DFT results

Q: What does r2SCAN+rVV10 give for Sr3InGeN2 (P21/m)?
A: The calculated density is 4.82 g/cm^3, the energy relative to competing phases is 36 meV/atom, the atomisation energy per atom is 3.93 eV atom⁻¹ and the electronic density of states at the Fermi level N(EF) is 0.29 per eV per atom.